Calculated properties

[GGA-PBEsol] KNa2Sb in Fm-3m: a-axis length = 7.674 Å, density = 3.040 g/cc, avg. NN distance rNN = 3.323 Å; vs measured: a = 7.723 Å (DO3 type, cubic)
[GGA-PBEsol] TaIr5 in No. 65, under biaxial strain of +1.5% in the (001) plane, other dimensions fixed: minimum optical phonon frequency ω_min at the Γ point (imaginary modes negative) = 107.9 cm⁻¹
[r²SCAN] HgZnSSe in R3m, -1% biaxial strain in the (0001) plane: total energy per atom referenced to zero strain = 1.505 meV/atom, average in-plane normal stress (+ tensile, − compressive) = -0.999 GPa
[r²SCAN] La2Y2O4TeSe in No. 38: εs = 26.9
[GGA-PBEsol] CsAgSnCl6 in P312: ΔEf = -1.16 eV/atom
[AM05] TiNbCu3Al3 in P4mm: mean density of states in a window of roughly ±0.2 eV centred on EF = 0.623 states/eV per atom
[LDA] MnReRh4Al6 in No. 139: mean density of states in a window of roughly ±0.4 eV centred on EF = 0.432 states/eV per atom, spin polarization P close to the Fermi level = -30.16 %, max. atomic spin moment ms = 2.447 Bohr magnetons
[GGA-PBEsol] Pb4MgTeSe4 in I4/m: bulk modulus = 49 GPa
[GGA-PBEsol] BiCuO2 in No. 194 (remark: without LO-TO splitting): highest Γ-point phonon frequency = 690 cm⁻¹
[r²SCAN] Mg3Sc2Fe in P4/mmm (remark: without LO-TO splitting): highest Γ-point phonon frequency = 294 cm⁻¹
[GGA-PBEsol] ZnCd3Zr4Bi4 in No. 107: ΔEf = -0.29 eV/atom
[r²SCAN] Au3Ag in No. 65: a-axis length = 5.829 Å, unit-cell edge length b = 8.174 Å, c lattice constant = 2.929 Å, density = 16.63 g/cc, avg. NN distance rNN = 2.906 Å